Relaxed structures from a DFT study of N on As's site next to S on As's site in GaAs (F-43m)

They can include metastable forms, forms that only their symmetry keeps from distorting, and reference structures, such as a clean host or a free molecule. Many lattices were held, and may come from another functional. Learned potentials proposed many of the starting structures, and made any amorphous part.

A supercell with the defect (30 As, 32 Ga, 1 N and 1 S atoms, charge +1), relaxed in r2SCAN:
64
Lattice="0 0 -11.3358 11.3362 0 0 0 -11.3362 0" pbc="T T T"
Ga 8.534 -8.534 -11.327
As 1.41 -9.98 -9.989
As 1.409 -4.191 -9.997
As 4.19 -1.411 -9.998
As 9.98 -1.411 -9.988
As 7.082 -9.922 -9.921
As 4.233 -7.071 -9.938
As 9.922 -7.083 -9.921
As 7.071 -4.233 -9.938
Ga 2.817 -11.33 -8.515
Ga 8.529 -11.332 -8.531
Ga 5.669 -8.493 -8.505
Ga 11.333 -8.529 -8.531
Ga 8.493 -5.669 -8.506
Ga 2.832 -5.63 -8.529
Ga 5.63 -2.832 -8.529
Ga 11.33 -2.817 -8.514
As 4.241 -9.924 -7.084
As 9.919 -9.919 -7.087
As 1.418 -7.082 -7.088
As 7.083 -7.082 -7.085
As 4.237 -4.237 -7.085
As 9.923 -4.242 -7.084
As 1.406 -1.406 -7.084
As 7.082 -1.418 -7.088
Ga 11.325 -11.324 -5.655
Ga 8.5 -8.496 -5.67
Ga 5.663 -5.662 -5.683
Ga 2.823 -2.823 -5.665
Ga 2.83 -8.524 -5.632
Ga 0.009 -5.637 -5.637
Ga 8.524 -2.829 -5.632
Ga 5.639 -0.007 -5.637
As 7.082 -9.927 -4.251
As 1.418 -9.98 -4.184
As 4.261 -7.072 -4.235
As 9.928 -7.078 -4.249
As 7.071 -4.259 -4.235
As 1.424 -4.162 -4.169
As 4.162 -1.423 -4.169
As 9.981 -1.418 -4.184
Ga 0.006 -8.501 -2.838
Ga 5.634 -8.546 -2.838
Ga 2.824 -5.66 -2.845
Ga 8.544 -5.632 -2.837
Ga 5.659 -2.823 -2.844
Ga 8.501 -0.006 -2.839
Ga 0.202 -2.614 -2.619
Ga 2.614 -0.202 -2.619
As 4.18 -9.987 -1.42
As 9.979 -9.979 -1.421
As 1.432 -7.071 -1.401
As 7.095 -7.095 -1.443
S 4.204 -4.204 -1.42
As 9.987 -4.18 -1.42
N 1.421 -1.421 -1.417
As 7.071 -1.431 -1.401
Ga 2.56 -2.562 -0.159
Ga 0.196 -0.197 -0.207
Ga 5.658 -11.32 -0.007
Ga 2.835 -8.521 -0.001
Ga 5.676 -5.676 -0.006
Ga 11.32 -5.659 -0.008
Ga 8.52 -2.835 -0.001

A supercell with the defect (30 As, 32 Ga, 1 N and 1 S atoms, charge +1), relaxed in HSE06:
64
Lattice="0 0 -11.3358 11.3362 0 0 0 -11.3362 0" pbc="T T T"
Ga 8.535 -8.535 -11.329
As 1.409 -9.982 -9.99
As 1.411 -4.189 -10
As 4.188 -1.411 -10
As 9.982 -1.41 -9.991
As 7.083 -9.922 -9.922
As 4.234 -7.071 -9.938
As 9.922 -7.083 -9.922
As 7.071 -4.234 -9.939
Ga 2.818 -11.331 -8.514
Ga 8.531 -11.334 -8.533
Ga 5.67 -8.495 -8.505
Ga 11.334 -8.53 -8.532
Ga 8.495 -5.669 -8.505
Ga 2.833 -5.629 -8.531
Ga 5.629 -2.832 -8.531
Ga 11.331 -2.818 -8.514
As 4.241 -9.923 -7.084
As 9.919 -9.919 -7.087
As 1.418 -7.08 -7.09
As 7.083 -7.083 -7.085
As 4.239 -4.239 -7.085
As 9.923 -4.241 -7.083
As 1.408 -1.408 -7.085
As 7.081 -1.418 -7.09
Ga 11.327 -11.327 -5.656
Ga 8.5 -8.499 -5.669
Ga 5.665 -5.665 -5.681
Ga 2.825 -2.825 -5.665
Ga 2.829 -8.523 -5.632
Ga 0.009 -5.636 -5.636
Ga 8.523 -2.828 -5.631
Ga 5.637 -0.009 -5.637
As 7.08 -9.928 -4.25
As 9.928 -7.079 -4.25
As 1.419 -9.982 -4.184
As 4.259 -7.072 -4.235
As 7.071 -4.259 -4.234
As 1.423 -4.161 -4.167
As 4.161 -1.423 -4.167
As 9.982 -1.419 -4.183
Ga 0.006 -8.501 -2.839
Ga 5.632 -8.547 -2.836
Ga 2.826 -5.657 -2.841
Ga 8.547 -5.631 -2.836
Ga 5.657 -2.826 -2.841
Ga 8.502 -0.006 -2.838
Ga 0.205 -2.609 -2.615
Ga 2.61 -0.204 -2.616
As 4.177 -9.988 -1.421
As 9.98 -9.98 -1.421
As 1.431 -7.071 -1.401
As 7.094 -7.094 -1.443
S 4.201 -4.201 -1.418
As 9.988 -4.177 -1.421
N 1.42 -1.419 -1.416
As 7.071 -1.431 -1.402
Ga 2.552 -2.553 -0.16
Ga 0.199 -0.199 -0.211
Ga 5.658 -11.321 -0.007
Ga 2.834 -8.521 -0.001
Ga 5.674 -5.674 -0.007
Ga 11.321 -5.659 -0.007
Ga 8.521 -2.834 -0.001

A supercell with the defect (30 As, 32 Ga, 1 N and 1 S atoms, charge +1), relaxed in PBEsol:
64
Lattice="0 0 -11.3358 11.3362 0 0 0 -11.3362 0" pbc="T T T"
Ga 8.534 -8.535 -11.327
As 1.409 -9.983 -9.991
As 1.408 -4.189 -10
As 4.187 -1.41 -10.001
As 9.983 -1.41 -9.992
As 7.082 -9.923 -9.922
As 4.233 -7.072 -9.938
As 9.922 -7.083 -9.921
As 7.071 -4.233 -9.939
Ga 2.817 -11.331 -8.514
Ga 8.532 -11.334 -8.533
Ga 5.669 -8.495 -8.505
Ga 11.334 -8.531 -8.533
Ga 8.495 -5.669 -8.505
Ga 2.832 -5.629 -8.532
Ga 5.628 -2.831 -8.532
Ga 11.331 -2.817 -8.514
As 4.239 -9.922 -7.084
As 9.919 -9.919 -7.088
As 1.417 -7.081 -7.09
As 7.083 -7.084 -7.086
As 4.239 -4.239 -7.085
As 9.922 -4.24 -7.083
As 1.407 -1.407 -7.083
As 7.081 -1.418 -7.09
Ga 11.326 -11.326 -5.654
Ga 8.501 -8.498 -5.671
Ga 5.665 -5.665 -5.682
Ga 2.825 -2.825 -5.664
Ga 2.83 -8.521 -5.629
Ga 0.01 -5.636 -5.635
Ga 8.522 -2.829 -5.628
Ga 5.637 -0.008 -5.635
As 7.081 -9.927 -4.251
As 9.928 -7.079 -4.251
As 1.42 -9.981 -4.183
As 4.262 -7.07 -4.234
As 7.07 -4.261 -4.234
As 1.422 -4.159 -4.167
As 4.16 -1.421 -4.167
As 9.982 -1.421 -4.183
Ga 0.006 -8.5 -2.838
Ga 5.632 -8.547 -2.837
Ga 2.829 -5.654 -2.839
Ga 8.547 -5.63 -2.836
Ga 5.653 -2.828 -2.839
Ga 8.501 -0.006 -2.838
Ga 0.207 -2.608 -2.614
Ga 2.608 -0.206 -2.615
As 4.177 -9.99 -1.422
As 9.98 -9.98 -1.419
As 1.433 -7.072 -1.4
As 7.095 -7.095 -1.445
S 4.201 -4.201 -1.416
As 9.99 -4.177 -1.421
N 1.419 -1.419 -1.42
As 7.072 -1.433 -1.401
Ga 2.554 -2.556 -0.165
Ga 0.204 -0.203 -0.213
Ga 5.66 -11.321 -0.008
Ga 2.836 -8.522 -0.001
Ga 5.67 -5.67 -0.011
Ga 11.321 -5.661 -0.008
Ga 8.522 -2.836 -0.001

A supercell with the defect (30 As, 32 Ga, 1 N and 1 S atoms, charge +1), relaxed in RPBE:
64
Lattice="0 0 -11.3358 11.3362 0 0 0 -11.3362 0" pbc="T T T"
Ga 8.533 -8.533 -11.33
As 1.406 -9.983 -9.991
As 1.413 -4.192 -9.999
As 4.191 -1.413 -9.999
As 9.982 -1.407 -9.99
As 7.083 -9.922 -9.921
As 4.233 -7.071 -9.938
As 9.921 -7.083 -9.92
As 7.07 -4.233 -9.939
Ga 2.818 -11.33 -8.515
Ga 0 -8.531 -8.533
Ga 5.667 -8.494 -8.506
Ga 8.493 -5.667 -8.506
Ga 2.83 -5.629 -8.531
Ga 5.629 -2.829 -8.531
Ga 11.33 -2.82 -8.515
Ga 8.531 0 -8.533
As 4.239 -9.921 -7.083
As 9.919 -9.919 -7.087
As 1.418 -7.082 -7.089
As 7.084 -7.084 -7.086
As 4.239 -4.239 -7.085
As 9.921 -4.24 -7.082
As 1.406 -1.406 -7.085
As 7.082 -1.418 -7.089
Ga 11.326 -11.325 -5.654
Ga 8.5 -8.498 -5.67
Ga 5.665 -5.664 -5.684
Ga 2.824 -2.824 -5.667
Ga 2.829 -8.519 -5.628
Ga 0.013 -5.635 -5.636
Ga 8.52 -2.828 -5.627
Ga 5.635 -0.012 -5.636
As 7.08 -9.928 -4.253
As 9.929 -7.079 -4.251
As 1.424 -9.981 -4.183
As 4.263 -7.069 -4.233
As 7.069 -4.262 -4.232
As 1.419 -4.159 -4.169
As 4.16 -1.419 -4.169
As 9.981 -1.423 -4.183
Ga 0.007 -8.5 -2.838
Ga 5.632 -8.549 -2.836
Ga 2.827 -5.654 -2.84
Ga 8.549 -5.631 -2.835
Ga 5.653 -2.826 -2.839
Ga 8.499 -0.005 -2.838
Ga 0.202 -2.612 -2.619
Ga 2.612 -0.202 -2.619
As 4.178 -9.99 -1.424
As 9.979 -9.979 -1.417
As 1.433 -7.072 -1.4
As 7.095 -7.095 -1.447
S 4.199 -4.199 -1.41
As 9.99 -4.178 -1.424
N 1.422 -1.422 -1.419
As 7.072 -1.433 -1.4
Ga 2.567 -2.567 -0.162
Ga 0.199 -0.2 -0.21
Ga 5.661 -11.32 -0.007
Ga 2.836 -8.522 0
Ga 5.668 -5.669 -0.015
Ga 11.319 -5.661 -0.008
Ga 8.522 -2.836 0
